Q: What does optB88-vdW give for N2 V1 W1 (space group Imm2)?
A: The density of electronic states g(E) within roughly 0.4 eV on either side of the Fermi level is 0.508 states/eV per atom.

Task: estimate the PBEsol result for Fe substituting for Cr in rutile CrO2 (space group P42/mnm) (12.5% Fe).
Answer: density of electronic states g(E) within roughly 0.4 eV on either side of the Fermi level 0.477 states/eV per atom, near-EF spin polarization 32.64 %, total spin magnetic moment of the cell 14.96 μB and maximum atom-resolved spin moment 2.018 μB

Task: estimate the r2SCAN result for the point defect Sn_Ga in Al2 Ga1 Si1 Sr1 (space group P-3m1) (1 in 8).
Answer: density of electronic states g(E) within roughly 0.4 eV on either side of the Fermi level 0.291 states/eV per atom

Task: estimate the PBE result for Pt substituting for Pd (site 1 of 2) in HfTaPd2Si4 (space group Pm) (under -1% of biaxial strain in the (100) plane (on the ordered crystal's own axes), 25% Pt).
Answer: density of electronic states g(E) within roughly 0.4 eV on either side of the Fermi level 0.376 states/eV per atom

Task: estimate the WC result for Fe3Ni (space group Fm-3m).
Answer: density of electronic states g(E) within roughly 0.4 eV on either side of the Fermi level 1.170 states/eV per atom, near-EF spin polarization -46.93 % and maximum atom-resolved spin moment 2.610 μB

Task: estimate the PBEsol result for W substituting for Ti in HfZrTiN3 (space group P3m1) (1 in 4).
Answer: density of electronic states g(E) within roughly 0.4 eV on either side of the Fermi level 0.351 states/eV per atom

Q: What does r2SCAN give for the point defect Ga_Sn (site 1 of 2) in C2 Ge3 Si3 Sn2 (space group P1) (1 in 6)?
A: The density of electronic states g(E) within roughly 0.4 eV on either side of the Fermi level is 0.086 states/eV per atom.

Task: estimate the LDA result for the neutral point defect V_Nb in C3 Nb1 Ta2 (space group Immm) (30-atom cell).
Answer: density of electronic states g(E) within roughly 0.4 eV on either side of the Fermi level 0.278 states/eV per atom

Q: What does r2SCAN+rVV10+SOC give for the point defect C_N (next to 6 Ti) in Hf1 N3 Ti2 (space group P-3m1) (1 in 12)?
A: The density of electronic states g(E) within roughly 0.4 eV on either side of the Fermi level is 0.338 states/eV per atom.

Q: What does PBEsol give for the neutral point defect V_Ag (6-fold site) in Ag5 Ba1 (space group P6/mmm) (36-atom cell)?
A: The density of electronic states g(E) within roughly 0.4 eV on either side of the Fermi level is 0.425 states/eV per atom.

Task: estimate the PBEsol result for the point defect Nb_W (site 1 of 2) in O4 Ti1 W1 (space group Cm) (25% Nb).
Answer: density of electronic states g(E) within roughly 0.4 eV on either side of the Fermi level 0.267 states/eV per atom

Task: estimate the PBEsol result for CoNi3GeSi3 (space group Imm2).
Answer: density of electronic states g(E) within roughly 0.4 eV on either side of the Fermi level 0.261 states/eV per atom

Task: estimate the PBE result for the neutral point defect V_Ge (next to 2 Ge, 3 Si and 5 W) in Ge1 Si1 W1 (space group Fmm2) (27-atom cell).
Answer: density of electronic states g(E) within roughly 0.4 eV on either side of the Fermi level 0.353 states/eV per atom

Task: estimate the LAK result for the point defect Al_Ge in Ge3 Hf5 (space group P6_3/mcm) (16.7% Al).
Answer: density of electronic states g(E) within roughly 0.4 eV on either side of the Fermi level 0.468 states/eV per atom

Task: estimate the MS2 result for ordered InP0.5Sb0.5 (space group R3m).
Answer: density of electronic states g(E) within roughly 0.4 eV on either side of the Fermi level 0.047 states/eV per atom

Task: estimate the PBEsol result for the point defect Ta_Hf in cubic Laves phase HfZn2 (25% Ta).
Answer: density of electronic states g(E) within roughly 0.4 eV on either side of the Fermi level 0.866 states/eV per atom